{"formula": "tetragonal Ga3Al2As3Sb2", "sg": "I-4m2", "xc": "GGA-PBE", "bulk modulus [GPa]": 55}
{"formula": "tetragonal NaPd3", "sg": "I4/mmm", "xc": "PET-OMat-S (machine-learned potential)", "atomic volume [Å^3/atom]": 16.2}
{"formula": "PdZnAl4", "sg": "I422", "case": "(100) surface, 6.2 Å film", "xc": "GGA-PBE", "remark": "doubtful", "N(E) within ~0.2 eV of E_F [states/eV per atom]": 0.483}
{"formula": "tetragonal Fe3Co2Ni(110) surface", "sg": "P4/mmm", "case": "6.1 Å film", "xc": "GGA-PBE", "surface energy per unit area [J/m2]": 2.07}
{"formula": "monoclinic HfZrN2(010) surface", "sg": "C2/m", "case": "6.5 Å film", "xc": "GGA-PBE", "N(E) within ~0.2 eV of E_F [states/eV per atom]": 0.457}
{"formula": "TaSe2", "case": "Sb substituting for Ta in a sheet, 25% Sb", "xc": "r²SCAN", "work function φ [eV]": 5.62}
{"formula": "CuBiOTe", "sg": "P4/nmm", "xc": "GGA-PBEsol", "N(E) within ~0.4 eV of E_F [states/eV per atom]": 0.129}
{"formula": "rock-salt barium selenide(001) surface", "sg": "Fm-3m", "case": "6.6 Å film", "xc": "TPSS", "remark": "doubtful: it includes the strain energy of another functional's geometry", "surface energy per unit area [J/m2]": 0.25}
{"formula": "zinc-blende SiGe", "case": "neutral Si-on-Ge antisite defect (SiGe), 54-atom cell", "xc": "r²SCAN", "mean radial displacement of the defect's first coordination shell (positive outward) [angstrom]": -0.032, "maximum host-atom displacement [angstrom]": 0.032}
{"formula": "1T-HfS2", "sg": "P-3m1", "xc": "PBE+D3(BJ)", "harmonic average of the effective mass of holes over crystal directions [m_0]": 0.641}
{"formula": "VW2Si6", "sg": "Immm", "xc": "MACE-MPA-0 (machine-learned potential)", "bulk modulus [GPa]": 266}
{"formula": "MgO", "sg": "P42/mnm", "case": "neutral Mg vacancy, 32-atom cell", "xc": "GGA-PBEsol", "M_tot per cell [μ_B]": 2, "largest local magnetic moment (spin contribution) [μ_B]": 0.357}
{"formula": "hexagonal CoNi3(0001) surface", "sg": "P6_3/mmc", "case": "8.0 Å film", "xc": "MACE-MPA-0 (machine-learned potential)", "surface energy per unit area [J/m2]": 2.17}
{"formula": "ScTaFe3Pt3", "sg": "P-4m2", "case": "neutral Fe vacancy (next to 4 Fe, 4 Pt and 4 Ta), under -1% of biaxial strain in the (001) plane, 32-atom cell", "xc": "GGA-PBE", "N(E) within ~0.4 eV of E_F [states/eV per atom]": 0.668, "DOS spin polarization near E_F [%]": -73.56, "M_tot per cell [μ_B]": 20.51, "largest local magnetic moment (spin contribution) [μ_B]": 2.311}
{"formula": "TaW2N3", "sg": "Pm", "xc": "PET-OMat-S (machine-learned potential)", "atomic volume [Å^3/atom]": 10.6}
{"formula": "vacancy-ordered double perovskite Rb2SnBr6", "sg": "Fm-3m", "case": "(111) surface, 12.3 Å film", "xc": "r²SCAN", "mean nearest-neighbour distance [angstrom]": 2.856, "geometric slab thickness excluding atomic radii [angstrom]": 9.234, "shortest interatomic distance [angstrom]": 2.612}